Computed values

Task: estimate the DFT-r2SCAN result for trigonal WRe3C2(01-12) (P3m1).
Answer: surface energy γ 3.85 J/m2

Task: estimate the diffusion Monte Carlo on cohesion (with LDA's fixed nodes) result for orthorhombic Ca2BN2H (Pnma).
Answer: E_coh (DMC) 4.81 eV per atom

Q: What does DFT-r2SCAN give for tetragonal Ba2As (I-42d)?
A: The ρ is 4.61 g cm⁻³, the cohesive energy is 3.43 eV per atom and the DOS at EF is 0.163 per eV per atom.

Task: estimate the DFT-HSE06 result for monoclinic Si3B10C (Cm).
Answer: calculated minimum vertical gap between the valence and conduction bands 2.85 eV

Q: What does r2SCAN+DMFT at 600 K with a fixed double counting give for tetragonal La9Co2Bi9 (I4/mmm) (double counting: fixed, bands: r2scan, kelvin: 600)?
A: The minimum of the magnetic-ion character at the VBM and at the CBM (DMFT, 0 if gapless or if the gap is set by a wide band) is 0.00 %.

Q: What does r2SCAN+rVV10 give for Cu5Te2F (I-4c2)?
A: The magnetization M is 0.00 μ_B/atom.

Q: What does DFT-r2SCAN give for cubic Mn3IrSi (P213)?
A: The ρ is 9.20 g cm⁻³, the energy above the convex hull of competing phases is -19 meV per atom, the cohesive energy is 4.78 eV per atom and the DOS at EF is 0.43 per eV per atom.

Task: estimate the DFT-r2SCAN result for monoclinic Fe6SiB (P21/m).
Answer: formation energy per atom -0.08 eV per atom

Task: estimate the r2SCANh result for orthorhombic CsBi2CuS4 (Cmc21).
Answer: magnetization M 0.00 μ_B/atom

Q: What does DFT-r2SCAN give for rhombohedral Mn3MoO6 (R3)?
A: The mean atomic volume is 11.1 Å3/atom.

Task: estimate the DFT-r2SCAN result for Co3RhSi2 (P21/m).
Answer: largest local moment 1.29 μB, μ_0M_s 0.49 T, Fermi-level spin polarization magnitude 28 % and E(lowest non-FM order) − E(FM) 7 meV per magnetic atom

Task: estimate the DFT-r2SCAN result for rhombohedral MgGa2TiO6 (R-3).
Answer: mean atomic volume 9.9 Å3/atom

Q: What does r2SCAN+rVV10 give for trigonal Li8Tl4Bi3Sb (P-3m1)?
A: The mean atomic volume is 22.4 Å3/atom.

Task: estimate the DFT-r2SCAN result for monoclinic In4B (C2/m).
Answer: ρ 6.79 g cm⁻³, cohesive energy 3.10 eV per atom and DOS at EF 0.36 per eV per atom

Task: estimate the r2SCAN+U result for triclinic Cu3NiO5 (P1).
Answer: ρ 6.31 g cm⁻³, energy above the convex hull of competing phases 35 meV per atom and DOS at EF 0.27 per eV per atom

Q: What does r2SCAN+rVV10 give for Na7AgPd4Te7Se (Cm)?
A: The energy above the convex hull of competing phases is 52 meV per atom.

Task: estimate the DFT-r2SCAN result for WFeSi (Pnma).
Answer: compression modulus 229 GPa

Task: estimate the r2SCAN+rVV10 result for triclinic YCu5S4 (P-1).
Answer: formation energy per atom -0.73 eV per atom

Q: What does DFT-HSE06 give for tetragonal molybdenum monocarbide (I41md)?
A: The HSE06 bulk modulus is 396 GPa, the shear modulus calculated with the HSE06 hybrid functional is 289 GPa and the Young's modulus calculated with HSE06 is 697 GPa.

Q: What does DFT-r2SCAN give for orthorhombic Ca3Fe2B4C4AsP (Aea2)?
A: The mean atomic volume is 12.8 Å3/atom.

Q: What does r2SCAN+U give for cubic CaMn3Tc4O12 (Im-3)?
A: The ρ is 5.88 g cm⁻³ and the energy above the convex hull of competing phases is 31 meV per atom.

Q: What does DFT-r2SCAN give for orthorhombic CeMnFeB6 (Imm2)?
A: The largest local moment is 1.94 μB, the μ_0M_s is 0.00 T, the Fermi-level spin polarization magnitude is 0.00 % and the E(lowest non-FM order) − E(FM) is -91 meV per magnetic atom.

Task: estimate the DFT-r2SCAN result for hexagonal V3MnGa2N2 (P63/mmc).
Answer: largest local moment 2.92 μB, μ_0M_s 0.14 T, Fermi-level spin polarization magnitude 40 % and E(lowest non-FM order) − E(FM) 12 meV per magnetic atom

Task: estimate the DFT-r2SCAN result for tetragonal SrMoFe (P4/nmm).
Answer: magnetization M 0.00 μ_B/atom